Computed values

Formula & Case & Theory & Remark & Result \\
\hline
cyclo[C(CHCH$_{3}$)CCHCHCH]* → cyclo[C(CHCH$_{3}$)CCCHCH]* + H* on the Si-terminated (111) surface of NiSi$_{2}$ & - & RPBE//rev-vdW-DF2 & - & activation energy from the adsorbed reactant 1.41 eV \\
reaction Ru(cymene)(chd)* → Ru(cyclo[C(CH(CH3)2)CHCHC(CH2)CHCH])(chd)* + H* on Ru(0001) precovered with 10.1 H per nm² & 1.59 nm² cell, chd: 1,3-cyclohexadiene, cymene: p-cymene & optB88-vdW//rev-vdW-DF2 & the same calculation in rev-vdW-DF2 missed its lab check on clean surfaces' barriers; the search may have missed a lower arrangement of the layer & activation energy from the adsorbed reactant 0.44 eV; transition-state energy relative to that on the clean surface, both referenced to the gas phase 0.38 eV \\